First-principles data

Mn2VB4 (space group P1) by r2SCAN -> average distance between V and its 7 nearest neighbours 2.247 angstrom